Computed values

## KCuPdS5 in P21/m
r2SCAN meta-GGA results
E_form: -0.5 eV per atom

## triclinic Sr5W2N7 in P-1, No. 2
r2SCAN meta-GGA results
bulk modulus divided by modulus of rigidity: 2.11
longitudinal sound velocity v_L: 4.52 km s⁻¹
shear-wave speed c_s: 2.44 km s⁻¹
mean sound speed: 2.72 km s⁻¹
T_D: 309 K
κ_min: 0.76 W m⁻¹ K⁻¹

## orthorhombic BPSe4 in I222, No. 23
r2SCAN+rVV10 shifted to the HSE06 gap results
refractive index in the long-wavelength limit: 2.45
optical permittivity ε_opt: 5.98
refractive index at a wavelength of 589 nm: 2.63
zero-frequency electronic birefringence Δn(0): 0.483
refractive-index anisotropy at 589 nm: 0.569
direct absorption onset at α = 1 μm⁻¹: 2.58 eV

## CsRbCeBr6 in P-31c
r2SCAN+rVV10 results
mean Bader atomic volume of cesium: 39.5 Å^3
mean Bader atomic volume of rubidium: 29.9 Å^3
mean Bader atomic volume of cerium: 18.7 Å^3
mean Bader atomic volume of bromine: 43.8 Å^3